[DD-PBE0 on HSE06 geometries] InGaZnO4 (space group P2/m), Al on Ga's site next to interstitial O, Ga and Zn ordered in rows, charge +1, spin 1/2, about Cs symmetry, nucleus: In with 6 O at 2.09 to 2.27 Å, 3.01 Å from the atom with the most spin, mean of 2 alike: ¹¹⁵In nuclear quadrupole coupling constant = 187 MHz, spin-up minus spin-down electron count in the atom's Voronoi cell = 0.004 electrons
[HSE06] bixbyite In2O3 (space group Ia-3), interstitial F next to interstitial F, charge -1, spin 1/2, about C1 symmetry, nucleus: In with 1 F at 2.16 Å and 6 O at 2.16 to 2.26 Å, 2.16 Å from the atom with the most spin: ¹¹⁵In nuclear quadrupole coupling constant = -108 MHz, ηQ = 0.49, spin-up minus spin-down electron count in the atom's Voronoi cell = -0.005 electrons, Ns↑ − Ns↓ in the atom's PAW sphere = -0.003 electrons, integrated p spin density inside the atomic PAW sphere = -0.005 electrons, d-projected spin magnetization within the atom's PAW sphere = -0.001 electrons